Calculated properties

Calculations on Ir_{Sc}^× in Sc2IrInO8 in Cmmm (24-atom supercell) with HSEsol yield a N(E) within ~0.4 eV of E_F of 0.230 states/eV per atom.